Calculated properties

1. ordered AgGe₀.₅Si₀.₅S₂ in Fmm2, #42: hybrid DFT (HSE06) electron effective mass m* 0.40 m_e
2. BiScNa₂S₄ in P2/m, #10: r2SCAN+D3(BJ)-ATM (remark: doubtful) reciprocal of the direction-averaged inverse hole effective mass 0.822 m_e
3. Cu₃GaLa₂O₆ in C2/m, #12: DFT (PBEsol) (remark: doubtful: it relaxed to a cell whose proportions differ from the given one's by over 8%) reciprocal of the direction-averaged inverse hole effective mass 2.556 m_e, highest zone-center phonon frequency of the computed cell 665.6 cm⁻¹, LaCuO₂–GaCuO₂ mixing energy (R3̄m endmembers as reference) 92.89 meV atom⁻¹
4. SrCa3Rh6Mg2 in R3m: rev-vdW-DF2 (remark: doubtful: it includes the strain energy of another functional's geometry) Ca₂Rh₃Mg–Sr₂Rh₃Mg mixing energy (R3̄m endmembers as reference) 4.998 meV atom⁻¹
5. MoZrN₂ in P6̄m2, #187: DFT (PBEsol) lattice parameter a 2.979 Å, unit cell dimension c 5.578 Å, density ρ 8.337 g/cm³, mean nearest-neighbour distance 2.178 Å
6. ordered CdS₀.₂₅Se₀.₅Te₀.₂₅ in P3m1, #156: DFT (PBEsol) formation energy -0.52 eV/atom
7. AuCuSb in F-43m, on the lattice of AuSnSb: hybrid DFT (HSE06) (remark: without LO-TO splitting) highest-frequency Γ mode without LO–TO splitting 74 cm⁻¹
8. Cs3NaMoWO8 in P3m1: DFT (r2SCAN) mean atomic volume 20.6 Å3/atom